Formula & Space group & System & Theory & Remark & Result & measured \\
\hline
La2WO6 & I-42m, no. 121 & - & DFT-r2SCAN & doubtful: it includes the strain energy of another functional's geometry & heat of formation -3.20 eV/atom & La2WO6 (phase not stated): formation enthalpy = -2807 kJ/mol \\
cubic lead hafnate & Pm-3m, no. 221 & - & rVV10 & - & bulk modulus 168 GPa & PbHfO3 (orthorhombic perovskite, Pbam): bulk modulus = 142 GPa \\
NiAs-type chromium monotelluride & - & -3% (0001) biaxial strain, out-of-plane dimension fixed & DFT (LDA) & - & electronic DOS in a window of about ±0.2 eV centered on the Fermi energy 0.752 states/eV per atom; average Fermi velocity 3.573 10⁵ m/s; spin polarization ratio near the Fermi energy 23.90 %; maximum local spin moment 3.366 μ_B & unstrained CrTe (NiAs type, P63/mmc): ordered moment = 2.45 μB (for Cr) \\
ordered Cd0.5Mg0.5S0.75Se0.25 & P3m1, no. 156 & - & DFT-PBEsol & - & D_calc 3.793 g/cm^3; average nearest-neighbor distance 2.496 Å; unit cell dimension a 4.123 Å; c-axis length 13.34 Å; mean distance d_avg of the 4 nearest atoms from the Mg site 2.510 Å & - \\
CrSi & P213 & +1% uniaxial strain along [111] & DFT-PBEsol & - & calculated energy gap 0.00 eV & unstrained CrSi (P213): band gap = 0 eV (metallic, no gap) \\
ordered PtIn1.5Al0.5 & Cmmm, no. 65 & -1.5% biaxial strain parallel to (001) & DFT-PBE & - & calculated energy gap 0.00 eV & - \\
HfZrSnS6 & P3m1, no. 156 & P = 8 GPa & DFT-PBE & - & calculated energy gap 0.00 eV & - \\
hydrogen iodide & Cmc2_1, no. 36 & - & DFT (LDA) & - & calculated smallest direct gap 3.908 eV & - \\
TaVNb2S8 & - & free-standing 2D crystal, in-plane strain: -2.4%, biaxial & DFT-PBE & - & work function φ 5.36 eV & - \\
GaB5N5Sb & P3m1, no. 156 & - & DFT-r2SCAN & - & electronic DOS in a window of about ±0.4 eV centered on the Fermi energy 0.259 states/eV per atom & - \\
Ga2AlPAs2 & C2 & - & PBE+D3(BJ) & doubtful: it includes the strain energy of another functional's geometry & heat of formation -0.37 eV/atom & - \\
Mg2GeZnO4 & R3m & - & SevenNet-l3i5 (machine-learned potential) & without LO-TO splitting & ω_max(Γ) 573 cm^-1 & - \\
Cs2CdS2O6 & R-3m, no. 166 & - & PBE+D3(BJ) & - & calculated energy gap 3.34 eV & - \\
alpha-silicon nitride & P31c, no. 159 & -0.75% biaxial strain parallel to (0001) & DFT-PBE & - & total energy per atom referenced to zero strain 1.861 meV atom⁻¹; direction-averaged in-plane stress σip (positive for tension) -3.579 GPa & - \\
Li6NbAsO8 & P2 & +2% uniaxial strain along [010] & PET-MAD-S 1.6+D3(BJ) (machine-learned potential) & - & total energy per atom referenced to zero strain 1.687 meV atom⁻¹; longitudinal stress in uniaxial tension (+) or compression (−) 2.999 GPa & - \\
TiFeH2 & Cmmm, no. 65 & -2.4% biaxial strain parallel to (001) & DFT-PBE & - & unit cell dimension a 5.986 Å; length of lattice vector b 6.858 Å; c-axis length 2.827 Å; D_calc 6.051 g/cm^3; average nearest-neighbor distance 1.807 Å; shortest H–X distance (X in the first shell) 1.734 Å & unstrained TiFeH2 (phase not stated): density = 5.47 g/cm³ \\